DFT results

| formula | system | functional | remark | ¹⁷O quadrupole coupling C_Q (eQV_zz/h) [MHz] | ηQ |
|---|---|---|---|---|---|
| InGaZnO₄ quenched into the amorphous state at 270 K ps⁻¹ | O atom (bonded to 2 In and 1 Zn; 3.65 Å from the defect) at an O vacancy holding one H (charge -1; as H on metal; the missing O was bonded to 2 In and 1 Zn; nearest metals In at 1.9 Å, In at 2.0 Å, In at 2.6 Å, Ga at 3.2 Å and Ga at 3.3 Å) | r2SCAN | such values missed their lab check; a learned potential made the glass; metals trap two of the electrons, and in HSE06 such forms are almost never as stable as charge +1; includes a lasting rearrangement of the glass | 4.17 | 0.37 |